With PBEsol, we obtain for the (10-11) surface of AlB2-type TaB2 [P6/mmm] (4.1 Å film) an E_vac − EF of 4.78 eV. As measured, TaB2 (P6/mmm) has a work function of 4.09 eV (298 K).

With HSE12s, we obtain for a (100)-oriented film of RuCoNiAl (~7 Å thick, outermost Al replaced by Ir) (remark: doubtful) an E_vac − EF of 4.49 eV.

With HSEsol, we obtain for ScZr3Ru4(10-10) surface [R-3m, no. 166] (6.6 Å thick) an E_vac − EF of 3.49 eV.

With r²SCAN, we obtain for La4HfAs5(1 0 0) surface [I4, no. 79] (4.7 Å thick) an E_vac − EF of 3.14 eV.

With HSE06, we obtain for a (100) film of MgY2S3 (about 8 Å thick ({110} on the underlying cubic axes), with La for the outermost Y) an E_vac − EF of 2.16 eV.

With r²SCAN, we obtain for Fe5Rh(1 0 0) surface [C2/m, no. 12] (12.9 Å thick) an E_vac − EF of 3.70 eV.

With PBEsol, we obtain for a (0001) film of Ca3Mg4Y2 (about 10 Å thick (on the ordered crystal's own axes), with Sr for the outermost Ca) an E_vac − EF of 2.25 eV.

With HSEsol, we obtain for the (110) surface of Nb2VMo [F-43m] (8.9 Å film) an E_vac − EF of 4.64 eV.

With PBEsol, we obtain for Mg6Ga5Al(0 0 1) surface [Immm, no. 71] (6.4 Å thick) an E_vac − EF of 3.80 eV.

Calculations on Pt5Au4(1 1 0) surface [I4/mmm, no. 139] (12.0 Å thick) with HSE06 yield an E_vac − EF of 5.51 eV.

Calculations on a (101)-oriented film of Hf3Zn2In (t_film ≈ 12 Å, surface ∥ parent {301}_tet, Cu replacing the outermost Zn) with HSEsol yield an E_vac − EF of 4.06 eV.

With HSE06, we obtain for Zr5Ru4Cu(1 1 0) surface [P4/mmm, no. 123] (6.8 Å thick) an E_vac − EF of 4.20 eV.